Computed values

When tetragonal yttrium pyrogermanate is calculated with DFT (r2SCAN), the axial strain εa (%) at a volume strain of 1% is 0.34 and the axial strain εc (%) at a volume strain of 1% is 0.33. We ran r2SCAN+rVV10 on zirconium trisulfide (P2₁/m) (remark: without LO-TO splitting) and found that its ω_max(Γ) is 537 cm⁻¹. In experiments on it, the highest zone-centre phonon is 529 cm⁻¹ (298 K, Ag mode, Raman). When Ni(N₂H₄)₃(NO₃)₂ (P-3c1) is calculated with r2SCAN+rVV10 and HSE06, the low-frequency dielectric constant is 5.3. When V₂Te₉ (C2/c) is calculated with r2SCAN+rVV10, the V/N is 31.6 A^3/atom. When zirconium tungsten molybdate (P3m1) is calculated with r2SCAN+rVV10 (remark: has imaginary modes), the minimum phonon frequency (negative if imaginary) is -31 cm⁻¹ and the highest lattice vibrational frequency is 1040 cm⁻¹. We ran r2SCAN+rVV10 on Sr₂MnGaTe₅ (Cmc2₁) (temperature: 300 K) (remark: metallic, and in good metals electrons carry most of the heat; the lattice part leaves out scattering by electrons, so may be too high) and found that its lattice thermal conductivity along the a axis within a single 100 nm grain is 1.3 W m-1 K-1, its phonon thermal conductivity in the b direction inside one 100 nm grain is 0.35 W m-1 K-1 and its κL along c in a single 100 nm grain is 0.42 W m-1 K-1. When Ca₄SiN₄ (P2₁/c) is calculated with DFT (r2SCAN), the root-mean-square displacement of nitrogen atoms along a at 298 K is 0.086 angstrom, the rms displacement of N along the b axis at 298 K is 0.080 angstrom and the N c-axis RMS displacement at 298 K is 0.088 angstrom. When Bi₃In₃Se₈ (R-3m) is calculated with r2SCAN+rVV10, the highest lattice vibrational frequency is 189 cm⁻¹, the phonon band center is 101 cm⁻¹, the Debye temperature θD from the average phonon frequency is 193 K, the width of the widest forbidden frequency range between phonon bands is 0 cm⁻¹, the zero-point energy (ZPE) is 18.7 meV atom⁻¹ and the specific heat at constant volume at 298 K is 0.213 kJ/(kg K). When mobile holes (h⁺) in LaAl₃O₆ (C2/c) is calculated with HSE06 with spin–orbit coupling, the 900 K Seebeck coefficient when doped to 1e+18 carriers per cubic centimeter is 780 μV K⁻¹, the 900 K Seebeck coefficient when doped to 1e+19 carriers per cubic centimeter is 582 μV K⁻¹, the 900 K Seebeck coefficient when doped to 1e+20 carriers per cubic centimeter is 384 μV K⁻¹ and the 900 K Seebeck coefficient when doped to 1e+21 carriers per cubic centimeter is 191 μV K⁻¹. We ran DFT (r2SCAN) on Mg₃CdO₄ (Pmn2₁) (temperature: 600 K) and found that its force from third-order IFCs as % of that from second-order IFCs at classical thermal displacements is 27, its four-phonon scattering as a percentage of all scattering of heat-carrying phonons is 12 and its percentage contribution of tunneling to thermal conductivity is 5. We ran DFT (r2SCAN) on KLuO2 (R-3m) (at 300 K) and found that its lattice thermal conductivity along the a axis within a single 100 nm grain is 9.2 W m-1 K-1, its phonon thermal conductivity in the b direction inside one 100 nm grain is 9.2 W m-1 K-1 and its κL along c in a single 100 nm grain is 2.7 W m-1 K-1. When orthorhombic Pr₂NiO₄ (Cmce) is calculated with r2SCAN+U (remark: has imaginary modes), the minimum phonon frequency (negative if imaginary) is -40 cm⁻¹ and the highest lattice vibrational frequency is 709 cm⁻¹.